Calculated properties

harmonic transition-state theory on optB88-vdW//rev-vdW-DF2 predicts that the reaction MoI4* + SiCl3* → MoI3* + SiCl3I* on the Si-terminated Mo5Si3(110) surface (remark: the same calculation in rev-vdW-DF2 missed its lab check on barriers; only an estimate, as no saddle converged) has a log10 of the forward rate constant in s⁻¹ (200 °C, per site at unit coverages) of -12.4, a log10 of the forward rate constant in s⁻¹ (300 °C, per site at unit coverages) of -7.7, a log10 of the forward rate constant in s⁻¹ (400 °C, per site at unit coverages) of -4.4 and a log10 of the backward rate constant in s⁻¹ (300 °C, per site at unit coverages) of -11.0.

PBEsol on HSE06 geometries gives the C–Sc complex (C_O–Sc_Hf) in ordered Hf0.5Zr0.5O2 (Pc) (polar orthorhombic phase, Hf and Zr in alternate (001) planes, charge +2, spin 1/2, on the O site with 1 Hf and 2 Zr at a mean 2.11 Å, about C1 symmetry, nucleus: O with 1 C at 1.36 Å, 1 Sc at 2.17 Å, 1 Hf at 2.21 Å and 1 Zr at 2.60 Å, 1.36 Å from the atom with the most spin) an isotropic ¹⁷O hyperfine coupling a of -5.14 MHz, an axial ¹⁷O hyperfine coupling b (A∥ = a + 2b) of -18.4 MHz, a quadrupole coupling eQVzz/h of ¹⁷O of -6.74 MHz and a net spin on the atom (in its Voronoi cell) of 0.112 electrons.

ωB97M-V/SMD//B3LYP-D4 predicts that the second transition state in the aqueous cleavage of the Si-Si bond of SiH(OSiH3)2-SiH3 (a cluster model of silicon's native oxide) by water (helped by NH3) (3 further explicit waters, etchant at 1 mol/L, associative path; at this point: Si-Si breaks) has a Si-Si Wiberg bond order (bond to the leaving group) of 0.33, an intrinsic atomic orbital charge on the central Si of 1.53 e and an intrinsic atomic orbital charge on the leaving Si of -0.19 e.

r2SCAN with HSE06 band edges gives substitutional Se on the O site in lead zirconate (Pbam) (4f position, CN = 2 (Zr), average bond length 2.05 Å) (remark: an unsure finite-size correction; a lower state may be missing) a zero phonon line (electron capture at charge +6) of 2.47 eV, a relaxation energy (electron capture at charge +6) of 0.84 eV, a mean phonon energy (electron capture at charge +6) of 44 meV, a classical barrier to nonradiative capture (electron capture at charge +6) of 0.80 eV and an emission width at 300 K (electron capture at charge +6) of 0.54 eV.

HSE06-D3(BJ)//r2SCAN+rVV10 gives the ligand transfer F* + BCl3 → Cl* + BFCl2, which hands Cl to a top Zr atom (originally bonded to 5 F and 3 O; already with 1 Cl in place of as many F) on fluorinated m-ZrO2(-111) with 18.0 F/nm² (periodic surface cell, 1.33 nm² in area) (remark: not checked against measurements; a surface atom is also pulled from its site; the product has a lower form; the starting surface has a lower form; the surface is metastable, as it has a lower form) a reaction energy (from the separated reactants to the separated products) of 0.12 eV and a desorption energy of the gaseous product of 0.39 eV.

ωB97M-V/SMD//B3LYP-D4 gives the aqueous oxidation of the Ge-Ge bond of Ge(GeH3)2(OH)-GeH3 (a cluster model of germanium) by H2O2 with F⁻ (3 further explicit waters, etchant at 1 mol/L, its parts already together, multistep oxidation) (remark: this method missed its lab check; in ωB97M-V/SMD it lies below a neighboring minimum, so is no barrier from that side) a Gibbs energy of the first transition state relative to the separated reactants (Ge-O forms and 2 H transfers, 25 °C) of 64.6 kJ/mol.

HISS gives a Si dangling-bond site (neighbours: two C, one O) near the SiO2-on-3C-SiC(001) interface (0.8 Å into the 3C-SiC from interface 1, total charge 0, reaction: Si• + H2O → Si-OH + H) (remark: one path at one site in one model; the bonds that change differ from those named; a higher saddle may be missing; the products have a lower arrangement; not checked against measurements) a reverse barrier of 0.95 eV.

LAK on r2SCAN geometries gives an O atom (bonded to 4 In; 3.11 Å from the defect) at an O vacancy (charge 0; the missing O was bonded to 3 In and 1 Zn; nearest metals In at 2.0 Å, In at 2.2 Å, In at 2.5 Å, Zn at 3.3 Å and In at 3.5 Å) in amorphous In-Zn oxide (In:Zn = 5:1) (remark: such values missed their lab check; a learned potential made the glass; it may ionize in a larger cell) a quadrupole coupling C_Q of ¹⁷O of 3.26 MHz.

HSE06-D3(BJ)//r2SCAN+rVV10 with a ωB97M-V cluster correction gives the reaction Si-H* + Zr(NEtMe)4 → Si-Zr(NEtMe)3* + HNEtMe (ligand exchange on a hydrogen-ended surface) on Si(100)-(2×1):H (one H per dimer atom) (simulation box cross-sectional area: 1.18 nm2) (remark: not checked against measurements; crowded by its periodic images; the saddle covers only part of the step) an activation barrier (from the adsorbed state) of 0.73 eV, a transition-state energy (relative to the separated reactants) of -0.21 eV and a reverse barrier (from the adsorbed products) of 0.56 eV.

RPBE gives the Nb–H complex (Nb_W–H_i) in 2H-tungsten disulfide (P6_3/mmc) (2H, exp. lattice, Q = 0, C2v point symmetry) a mean distance from H to 2 W neighbours (for the defect's H) of 1.839 Å.

r2SCAN on r2SCAN+rVV10 geometries predicts that a surface N atom (bonded to 3 Si, and to Si of the adsorbate; 1.5 Å below the adsorbate-free surface's top heavy atom) beside reacted Si2Cl6 (split into Cl4Si2 (on N and Si) and 2 × Cl (on Si)) on beta-Si3N4 (0001) (clean surface) (adsorbed at a surface density of 0.67 × 10¹⁴ per cm²) (remark: the surface is metastable, as it has a lower form; other products may be lower) has a Bader charge of N (ground state) of -2.33 e and a Bader charge of N (with the core hole, counting its charge) of -1.77 e.

r²SCAN gives vacancy-mediated Ag diffusion in titanium disilicide (Cmcm) (substituting for Si, with an Si vacancy partner, cell setting a < c < b) (remark: not checked against measurements) a solute-vacancy binding energy (positive if they attract) of -0.20 eV.

HSE06 gives an In vacancy near the interface of Al2O3 on In-terminated InP(001) (distance into InP from interface 1 of 0.2 Å, interface 1 being the upper (001) face of InP with cation termination, against Al2O3, neighbours 3 O + 2 P) (remark: one site in one model; a metastable level; not converged with the cell's size; a charge may be bound only by the small cell; this method missed its lab check) a vertical level above valence band of InP (charge -2 to -3) of 1.40 eV, a relaxation energy after the vertical transition (charge -2 to -3) of 0.32 eV, a vertical level above valence band of InP (charge -3 to -2) of 0.82 eV, a relaxation energy after the vertical transition (charge -3 to -2) of 0.26 eV and a mass-weighted displacement ΔQ between the charge states (-2/-3) of 4.0 amu^½ Å.

PBEsol ΔSCF on r2SCAN geometries predicts that the As–Ca complex (As_N–Ca_Ga) in wurtzite gallium nitride (charge +3, atom: As with 2 N at 1.89 to 2.18 Å, 1 Ga at 2.39 Å and 1 Ca at 2.62 Å, part of the defect) (remark: such values missed their lab check) has a core-level As 3d binding-energy shift (relative to As on Ga's site at charge +2) of -1.65 eV.

r2SCAN+rVV10//rev-vdW-DF2 gives (CH3)3CNH2 adsorbed on the (0001) face of ruthenium after preadsorption of 1.9 C5H4CH3 groups per nm² (slab area 1.59 × 10⁻¹⁴ cm² per cell) (remark: the same calculation in rev-vdW-DF2 missed its lab check on clean surfaces) an adsorption energy (negative if bound) of -1.27 eV.

binary-encounter-Bethe (BEB) theory on Hartree-Fock orbitals with an ωB97M-V threshold gives gaseous SiCpCl3 (name: trichloro(cyclopentadienyl)silane) (remark: this method missed its lab check) a peak total electron-impact ionization cross section of 21.7 Å².